Relaxed structures from a DFT study of TaBr5 adsorbed on Al-terminated Al3Ta(110) precovered with 7.2 CH3 per nm²

They can include metastable forms and reference structures, such as a clean host or a free molecule. Learned potentials proposed many of the starting structures, and made any amorphous part.

A slab (Al66Br5C10H30Ta19), relaxed in rev-vdW-DF2 with the first 48 atoms held:
130
Lattice="10.8783 0 0 -2.7196 12.8247 0 0 0 30" pbc="T T F"
Al 1.36 2.138 6
Al 4.079 2.138 6
Al 6.799 2.138 6
Al 9.518 2.138 6
Al -1.36 6.412 6
Al 1.36 6.412 6
Al 4.079 6.412 6
Al 6.799 6.412 6
Al -1.36 10.687 6
Al 1.36 10.687 6
Al 4.079 10.687 6
Al 6.799 10.687 6
Al 0 0 7.36
Ta 2.72 0 7.36
Al 5.439 0 7.36
Ta 8.159 0 7.36
Ta 0 4.275 7.36
Al 2.72 4.275 7.36
Ta 5.439 4.275 7.36
Al 8.159 4.275 7.36
Al 0 8.55 7.36
Ta 2.72 8.55 7.36
Al 5.439 8.55 7.36
Ta 8.159 8.55 7.36
Al 1.36 2.138 8.72
Al 4.079 2.138 8.72
Al 6.799 2.138 8.72
Al 9.518 2.138 8.72
Al -1.36 6.412 8.72
Al 1.36 6.412 8.72
Al 4.079 6.412 8.72
Al 6.799 6.412 8.72
Al -1.36 10.687 8.72
Al 1.36 10.687 8.72
Al 4.079 10.687 8.72
Al 6.799 10.687 8.72
Ta 0 0 10.079
Al 2.72 0 10.079
Ta 5.439 0 10.079
Al 8.159 0 10.079
Al 0 4.275 10.079
Ta 2.72 4.275 10.079
Al 5.439 4.275 10.079
Ta 8.159 4.275 10.079
Ta 0 8.55 10.079
Al 2.72 8.55 10.079
Ta 5.439 8.55 10.079
Al 8.159 8.55 10.079
Al 1.365 2.131 11.33
Al 6.808 6.444 11.4
Al -1.36 10.656 11.404
Al 1.346 10.677 11.381
Al 6.814 2.139 11.464
Al 9.539 2.11 11.465
Al 4.076 2.159 11.463
Al 1.367 6.413 11.455
Al 4.099 6.44 11.465
Al 9.503 6.377 11.484
Al 4.055 10.71 11.476
Al 6.794 10.682 11.46
Ta 2.709 0.012 12.702
Ta 8.157 0 12.711
Ta 0.064 4.227 12.699
Ta 5.478 4.304 12.713
Ta 2.692 8.574 12.712
Ta 8.149 8.541 12.843
Al -2.713 12.816 12.935
Al 5.423 0.072 13.04
Al 8.212 4.125 12.966
Al 2.77 4.363 13.012
Al -0.017 8.412 12.971
Al 5.384 8.683 12.955
Al 1.394 2.156 13.905
Al 6.833 6.299 14.001
Al 1.304 10.644 14.021
Al -1.298 10.675 14.07
Al 9.578 2.019 14.3
Al 6.824 2.116 14.293
Al 4.066 2.216 14.265
Al -1.229 6.074 14.288
Al 4.134 6.385 14.284
Al 1.428 6.49 14.274
Al 4.017 10.788 14.304
Al 6.791 10.883 14.266
H 7.96 8.629 15.063
C 7.219 7.802 15.3
H 6.298 8.296 15.63
C -0.106 10.488 15.812
C 10.143 1.768 16.22
C 3.518 2.283 16.212
C 9.205 5.57 16.183
C 1.215 6.881 16.245
H 7.693 7.315 16.163
H 0.923 10.746 16.151
H 0.198 1.184 16.305
C 6.824 2.383 16.291
H 8.238 5.051 16.28
C 4.417 6.337 16.278
H -0.314 9.502 16.256
C 7.111 10.88 16.287
C 3.648 11.039 16.274
H -0.69 11.265 16.346
H 2.434 2.204 16.402
H -0.883 4.844 16.436
H 2.774 11.695 16.433
H 5.402 5.923 16.545
H 0.26 7.371 16.48
H 2.022 7.576 16.521
H 7.792 2.759 16.65
H 6.055 3.11 16.585
H 8.037 10.36 16.563
H 7.145 11.935 16.588
H 3.989 1.431 16.732
H -0.562 2.734 16.72
H 3.866 3.215 16.682
H 3.655 5.679 16.726
H 4.322 7.329 16.745
H 6.251 10.376 16.749
H 9.373 1.223 16.789
H 6.623 1.429 16.805
H 3.462 10.089 16.802
H 4.491 11.551 16.762
H 1.293 5.979 16.871
H 9.243 6.375 16.931
Br -1.824 8.824 18.775
Br -1.65 12.284 18.887
Br 5.628 8.981 19.116
Br 5.786 12.447 19.321
Ta 7.46 10.626 19.459
Br 7.733 10.503 21.837

A slab (Al66Br5C10H30Ta19), relaxed in rev-vdW-DF2 with the first 48 atoms held:
130
Lattice="10.8783 0 0 -2.7196 12.8247 0 0 0 30" pbc="T T F"
Al 1.36 2.138 6
Al 4.079 2.138 6
Al 6.799 2.138 6
Al 9.518 2.138 6
Al -1.36 6.412 6
Al 1.36 6.412 6
Al 4.079 6.412 6
Al 6.799 6.412 6
Al -1.36 10.687 6
Al 1.36 10.687 6
Al 4.079 10.687 6
Al 6.799 10.687 6
Al 0 0 7.36
Ta 2.72 0 7.36
Al 5.439 0 7.36
Ta 8.159 0 7.36
Ta 0 4.275 7.36
Al 2.72 4.275 7.36
Ta 5.439 4.275 7.36
Al 8.159 4.275 7.36
Al 0 8.55 7.36
Ta 2.72 8.55 7.36
Al 5.439 8.55 7.36
Ta 8.159 8.55 7.36
Al 1.36 2.138 8.72
Al 4.079 2.138 8.72
Al 6.799 2.138 8.72
Al 9.518 2.138 8.72
Al -1.36 6.412 8.72
Al 1.36 6.412 8.72
Al 4.079 6.412 8.72
Al 6.799 6.412 8.72
Al -1.36 10.687 8.72
Al 1.36 10.687 8.72
Al 4.079 10.687 8.72
Al 6.799 10.687 8.72
Ta 0 0 10.079
Al 2.72 0 10.079
Ta 5.439 0 10.079
Al 8.159 0 10.079
Al 0 4.275 10.079
Ta 2.72 4.275 10.079
Al 5.439 4.275 10.079
Ta 8.159 4.275 10.079
Ta 0 8.55 10.079
Al 2.72 8.55 10.079
Ta 5.439 8.55 10.079
Al 8.159 8.55 10.079
Al 1.35 10.676 11.334
Al 1.382 2.135 11.387
Al 4.077 2.155 11.402
Al 1.34 6.42 11.445
Al 4.099 6.436 11.449
Al 6.806 6.444 11.402
Al 6.802 2.136 11.475
Al 9.544 2.114 11.464
Al 9.502 6.382 11.495
Al -1.366 10.656 11.461
Al 4.062 10.702 11.476
Al 6.796 10.685 11.465
Ta 8.16 0.011 12.712
Ta 0.059 4.223 12.695
Ta 5.455 4.296 12.704
Ta 2.69 8.549 12.707
Ta 0.023 12.79 12.719
Ta 8.13 8.535 12.846
Al 2.753 4.399 12.944
Al 5.379 8.656 12.939
Al 0.031 0 12.966
Al 8.194 4.114 12.973
Al -0.03 8.455 13
Al 5.459 0.043 13.055
Al 1.385 10.665 13.895
Al 1.464 2.195 14.046
Al 6.819 6.306 14.001
Al 4.068 2.215 14.059
Al 1.397 6.434 14.238
Al 6.781 2.103 14.331
Al 9.587 2.053 14.298
Al -1.249 6.059 14.3
Al 4.123 6.374 14.281
Al -1.298 10.655 14.254
Al 4.037 10.724 14.302
Al 6.771 10.896 14.254
H 7.912 8.648 15.075
C 7.188 7.808 15.314
H 6.26 8.294 15.638
C 2.799 2.437 15.803
H 1.89 1.978 16.247
H 2.862 3.471 16.173
C 9.22 5.616 16.218
C 1.189 6.988 16.171
H 7.667 7.326 16.176
C -0.757 10.397 16.196
C 6.988 11.126 16.24
H 3.579 1.825 16.302
C 9.976 1.81 16.257
C 6.634 2.269 16.334
C 4.358 6.311 16.284
H 0.266 7.559 16.343
H 0.268 10.005 16.304
C 3.79 10.525 16.288
H -0.031 1.152 16.41
H 8.251 5.109 16.355
H 2.034 7.648 16.411
H -0.868 4.894 16.481
H 2.794 10.124 16.535
H 7.886 11.713 16.474
H 5.689 2.744 16.641
H 5.325 5.856 16.551
H 6.126 11.713 16.585
H 7.449 2.891 16.734
H 3.569 5.688 16.733
H -1.443 9.697 16.695
H 4.532 9.821 16.701
H -0.806 11.385 16.685
H 6.698 1.279 16.817
H 9.137 1.319 16.77
H 10.183 2.767 16.761
H 4.298 7.306 16.752
H 7.031 10.194 16.822
H 3.908 11.486 16.813
H 1.196 6.136 16.868
H 9.284 6.45 16.932
Br 1.445 12.585 18.394
Br 0.825 0.035 19.125
Br 1.39 9.236 19.177
Br 8.848 9.452 19.578
Ta -0.185 11.105 19.557
Br 0.229 11.521 21.878

A slab (Al66Br5C10H30Ta19), relaxed in rev-vdW-DF2 with the first 48 atoms held:
130
Lattice="10.8783 0 0 -2.7196 12.8247 0 0 0 30" pbc="T T F"
Al 1.36 2.138 6
Al 4.079 2.138 6
Al 6.799 2.138 6
Al 9.518 2.138 6
Al -1.36 6.412 6
Al 1.36 6.412 6
Al 4.079 6.412 6
Al 6.799 6.412 6
Al -1.36 10.687 6
Al 1.36 10.687 6
Al 4.079 10.687 6
Al 6.799 10.687 6
Al 0 0 7.36
Ta 2.72 0 7.36
Al 5.439 0 7.36
Ta 8.159 0 7.36
Ta 0 4.275 7.36
Al 2.72 4.275 7.36
Ta 5.439 4.275 7.36
Al 8.159 4.275 7.36
Al 0 8.55 7.36
Ta 2.72 8.55 7.36
Al 5.439 8.55 7.36
Ta 8.159 8.55 7.36
Al 1.36 2.138 8.72
Al 4.079 2.138 8.72
Al 6.799 2.138 8.72
Al 9.518 2.138 8.72
Al -1.36 6.412 8.72
Al 1.36 6.412 8.72
Al 4.079 6.412 8.72
Al 6.799 6.412 8.72
Al -1.36 10.687 8.72
Al 1.36 10.687 8.72
Al 4.079 10.687 8.72
Al 6.799 10.687 8.72
Ta 0 0 10.079
Al 2.72 0 10.079
Ta 5.439 0 10.079
Al 8.159 0 10.079
Al 0 4.275 10.079
Ta 2.72 4.275 10.079
Al 5.439 4.275 10.079
Ta 8.159 4.275 10.079
Ta 0 8.55 10.079
Al 2.72 8.55 10.079
Ta 5.439 8.55 10.079
Al 8.159 8.55 10.079
Al 1.374 2.13 11.333
Al 6.806 6.441 11.398
Al -1.362 10.672 11.376
Al 1.34 10.681 11.368
Al 6.804 2.135 11.468
Al 9.537 2.111 11.461
Al 4.066 2.153 11.469
Al 1.364 6.409 11.453
Al 4.097 6.433 11.461
Al 9.506 6.377 11.492
Al 4.052 10.706 11.486
Al 6.796 10.69 11.46
Ta 8.153 0.004 12.709
Ta 0.065 4.22 12.686
Ta 5.474 4.299 12.703
Ta 2.694 8.544 12.696
Ta 2.704 0.011 12.79
Al 10.861 0.02 12.9
Ta 8.148 8.546 12.864
Al 8.209 4.126 12.963
Al 2.77 4.382 12.995
Al -0.011 8.391 13.027
Al 5.381 8.677 12.954
Al 5.448 0.073 13.062
Al 1.382 2.209 13.912
Al 1.391 10.595 13.925
Al 6.834 6.295 13.994
Al -1.349 10.629 13.959
Al 9.569 2.038 14.297
Al 6.823 2.14 14.308
Al 4.087 2.28 14.274
Al -1.223 6.046 14.309
Al 1.426 6.448 14.276
Al 4.134 6.397 14.289
Al 4.035 10.748 14.335
Al 6.778 10.929 14.265
H 7.957 8.621 15.126
H 0.037 12.778 15.161
C 7.193 7.808 15.298
C 0.012 11.661 15.286
H 6.263 8.297 15.611
H 0.894 11.426 15.921
H -0.826 11.47 15.989
C 10.153 1.78 16.207
C 3.524 2.366 16.219
C 9.181 5.574 16.204
H 7.625 7.275 16.157
H 0.263 1.289 16.284
C 6.834 2.338 16.315
H 8.216 5.05 16.301
C 4.443 6.329 16.28
C 1.243 6.803 16.251
C 3.804 10.645 16.338
C 7.119 11.124 16.27
H 2.439 2.306 16.417
H 8.012 11.745 16.421
H -0.907 4.857 16.478
H 5.429 5.91 16.536
H 0.297 7.307 16.487
H 2.059 7.483 16.538
H 6.079 3.068 16.636
H 2.824 10.222 16.619
H 7.807 2.676 16.695
H 10.24 2.748 16.727
H 3.876 3.314 16.653
H 3.684 5.668 16.728
H 7.225 10.115 16.696
H 6.249 11.642 16.689
H 9.449 1.146 16.767
H 6.608 1.37 16.795
H 3.992 1.54 16.78
H 4.352 7.317 16.758
H 4.562 9.99 16.797
H 3.897 11.64 16.805
H 1.305 5.891 16.865
H 9.209 6.395 16.935
Br -1.158 9.275 17.86
Br -1.371 12.609 18.73
Br 6.475 8.701 18.975
Ta 8.044 10.627 19.166
Br 6.14 12.152 19.535
Br -2.107 10.199 21.415

A slab (Al66Br5C10H30Ta19), relaxed in rev-vdW-DF2 with the first 48 atoms held:
130
Lattice="10.8783 0 0 -2.7196 12.8247 0 0 0 30" pbc="T T F"
Al 1.36 2.138 6
Al 4.079 2.138 6
Al 6.799 2.138 6
Al 9.518 2.138 6
Al -1.36 6.412 6
Al 1.36 6.412 6
Al 4.079 6.412 6
Al 6.799 6.412 6
Al -1.36 10.687 6
Al 1.36 10.687 6
Al 4.079 10.687 6
Al 6.799 10.687 6
Al 0 0 7.36
Ta 2.72 0 7.36
Al 5.439 0 7.36
Ta 8.159 0 7.36
Ta 0 4.275 7.36
Al 2.72 4.275 7.36
Ta 5.439 4.275 7.36
Al 8.159 4.275 7.36
Al 0 8.55 7.36
Ta 2.72 8.55 7.36
Al 5.439 8.55 7.36
Ta 8.159 8.55 7.36
Al 1.36 2.138 8.72
Al 4.079 2.138 8.72
Al 6.799 2.138 8.72
Al 9.518 2.138 8.72
Al -1.36 6.412 8.72
Al 1.36 6.412 8.72
Al 4.079 6.412 8.72
Al 6.799 6.412 8.72
Al -1.36 10.687 8.72
Al 1.36 10.687 8.72
Al 4.079 10.687 8.72
Al 6.799 10.687 8.72
Ta 0 0 10.079
Al 2.72 0 10.079
Ta 5.439 0 10.079
Al 8.159 0 10.079
Al 0 4.275 10.079
Ta 2.72 4.275 10.079
Al 5.439 4.275 10.079
Ta 8.159 4.275 10.079
Ta 0 8.55 10.079
Al 2.72 8.55 10.079
Ta 5.439 8.55 10.079
Al 8.159 8.55 10.079
Al 6.818 2.141 11.332
Al 1.337 10.672 11.333
Al 6.834 6.439 11.387
Al -1.382 10.683 11.443
Al 1.374 2.118 11.47
Al 4.102 2.133 11.461
Al 9.53 2.126 11.468
Al 1.324 6.403 11.458
Al 4.086 6.417 11.468
Al 4.047 10.683 11.454
Al 6.784 10.694 11.452
Al 9.507 6.418 11.631
Ta 0.035 4.2 12.747
Ta 5.513 4.274 12.738
Ta 2.657 8.556 12.724
Ta 0.027 12.797 12.723
Ta 5.406 12.822 12.695
Ta 8.085 8.625 12.756
Al -0.053 8.539 12.895
Al 2.716 12.815 12.901
Al 2.781 4.263 13.046
Al 8.215 4.25 12.951
Al 5.359 8.605 13.035
Al -2.706 12.811 13.008
Al 6.802 2.111 13.906
Al 1.348 10.689 13.92
Al 6.826 6.399 13.966
Al 1.242 6.393 14.175
Al -1.328 10.685 14.239
Al 4.005 10.748 14.249
Al 9.473 1.932 14.296
Al 4.14 2.055 14.254
Al 1.394 2.155 14.294
Al 4.09 6.412 14.277
Al 6.742 10.756 14.273
H 8.508 8.415 14.865
Al -0.726 4.615 15.165
C 8.029 7.428 15.176
H 8.883 6.844 15.54
H 7.409 7.727 16.038
C 4.837 1.786 16.141
C 0.99 6.989 16.096
H 5.871 1.4 16.217
C -0.76 10.449 16.158
C 3.373 11.006 16.157
H 8.698 0.621 16.277
C 9.097 1.648 16.262
C 1.627 2.341 16.294
C 4.282 6.412 16.28
H -0.003 7.429 16.276
H 1.729 7.792 16.251
H 0.263 10.05 16.28
C 6.837 10.785 16.305
H 2.292 11.175 16.306
H 2.488 2.985 16.533
H 5.313 6.188 16.6
H 7.567 11.55 16.61
H 3.881 11.875 16.605
H 4.2 1.059 16.671
H 8.307 2.305 16.66
H 4.812 2.748 16.679
H 3.633 5.63 16.71
H 3.99 7.378 16.718
H -1.421 9.756 16.7
H 7.156 9.801 16.677
H 3.632 10.104 16.737
H 5.855 11.041 16.72
H -0.786 11.427 16.667
H 1.79 1.369 16.785
H 0.747 2.804 16.764
H 1.173 6.218 16.861
H 9.95 1.687 16.954
H 8.361 4.642 16.997
C 9.45 4.813 16.998
H 9.638 5.812 17.413
H 9.898 4.073 17.677
Br 5.099 9.012 19.122
Br 8.524 8.865 19.239
Br -2.24 12.322 19.253
Br 5.193 12.452 19.347
Ta 6.859 10.656 19.717
Br 6.855 10.569 22.111

A slab (Al66C10H30Ta18), relaxed in rev-vdW-DF2 with the first 48 atoms held:
124
Lattice="10.8783 0 0 -2.7196 12.8247 0 0 0 30" pbc="T T F"
Al 1.36 2.138 6
Al 4.079 2.138 6
Al 6.799 2.138 6
Al 9.518 2.138 6
Al -1.36 6.412 6
Al 1.36 6.412 6
Al 4.079 6.412 6
Al 6.799 6.412 6
Al -1.36 10.687 6
Al 1.36 10.687 6
Al 4.079 10.687 6
Al 6.799 10.687 6
Al 0 0 7.36
Ta 2.72 0 7.36
Al 5.439 0 7.36
Ta 8.159 0 7.36
Ta 0 4.275 7.36
Al 2.72 4.275 7.36
Ta 5.439 4.275 7.36
Al 8.159 4.275 7.36
Al 0 8.55 7.36
Ta 2.72 8.55 7.36
Al 5.439 8.55 7.36
Ta 8.159 8.55 7.36
Al 1.36 2.138 8.72
Al 4.079 2.138 8.72
Al 6.799 2.138 8.72
Al 9.518 2.138 8.72
Al -1.36 6.412 8.72
Al 1.36 6.412 8.72
Al 4.079 6.412 8.72
Al 6.799 6.412 8.72
Al -1.36 10.687 8.72
Al 1.36 10.687 8.72
Al 4.079 10.687 8.72
Al 6.799 10.687 8.72
Ta 0 0 10.079
Al 2.72 0 10.079
Ta 5.439 0 10.079
Al 8.159 0 10.079
Al 0 4.275 10.079
Ta 2.72 4.275 10.079
Al 5.439 4.275 10.079
Ta 8.159 4.275 10.079
Ta 0 8.55 10.079
Al 2.72 8.55 10.079
Ta 5.439 8.55 10.079
Al 8.159 8.55 10.079
Al 1.35 10.677 11.33
Al 1.379 2.134 11.378
Al 4.077 2.156 11.405
Al 1.341 6.42 11.448
Al 4.1 6.439 11.449
Al 6.807 6.444 11.4
Al 6.805 2.137 11.472
Al 9.545 2.112 11.467
Al 9.502 6.38 11.493
Al -1.366 10.654 11.467
Al 4.06 10.705 11.475
Al 6.795 10.684 11.467
Ta 8.158 0.011 12.71
Ta 0.063 4.22 12.698
Ta 5.458 4.297 12.702
Ta 2.689 8.553 12.71
Ta 0.021 12.791 12.716
Ta 8.128 8.532 12.846
Al 2.756 4.398 12.949
Al 5.377 8.667 12.948
Al 5.456 0.05 13.043
Al 8.198 4.109 12.975
Al -0.032 8.455 13
Al -2.69 12.814 12.966
Al 1.377 10.666 13.89
Al 1.467 2.186 14.028
Al 6.82 6.303 13.994
Al 4.07 2.218 14.066
Al 1.4 6.444 14.246
Al 9.593 2.039 14.308
Al 6.787 2.101 14.326
Al -1.247 6.063 14.291
Al 4.125 6.373 14.277
Al -1.305 10.652 14.269
Al 4.027 10.744 14.305
Al 6.761 10.898 14.264
H 7.911 8.645 15.076
C 7.19 7.801 15.31
H 6.26 8.281 15.636
C 2.853 2.413 15.82
H 1.882 2.03 16.202
H 2.966 3.438 16.208
C 9.22 5.602 16.205
C 1.191 6.991 16.184
H 7.67 7.314 16.169
C -0.753 10.429 16.2
H 3.563 1.742 16.345
C 9.986 1.785 16.271
C 6.621 2.297 16.327
H 8.251 5.093 16.336
C 4.363 6.317 16.279
H 0.253 9.987 16.304
C 3.677 10.664 16.291
C 6.944 11.1 16.26
H -0.033 1.11 16.42
H 0.262 7.554 16.352
H 2.031 7.656 16.43
H -0.868 4.878 16.461
H 5.329 5.861 16.548
H 2.665 10.3 16.527
H 7.857 11.649 16.523
H 5.707 2.844 16.607
H 6.092 11.708 16.594
H 7.471 2.863 16.738
H 3.572 5.699 16.733
H 4.307 7.314 16.743
H -1.448 9.77 16.747
H -0.73 11.408 16.707
H 6.604 1.312 16.822
H 9.136 1.311 16.782
H 10.208 2.739 16.773
H 4.388 9.974 16.774
H 6.942 10.156 16.824
H 3.8 11.656 16.754
H 1.201 6.134 16.874
H 9.283 6.429 16.927
